Simulation summary

Formula, Space group, System, Theory, Remark, Minimum Xe ion energy to give the threshold recoil (for any lasting damage) [eV], Minimum electron energy to give the threshold recoil (for any lasting damage) [keV]
InP, F-43m, "recoiling In atom, bonded to 4 P, 144-atom cell at 0 K, kicked about 3° off [-1-1-1], 68° from pointing at a bonded neighbour, on a line that passes 2.2 Å from the P atom 4.4 Å ahead", r2SCAN molecular dynamics, "not checked against measurements; may be off, as a trajectory didn't conserve energy well; from the kinematics of one head-on collision with a free atom", 10.4, 393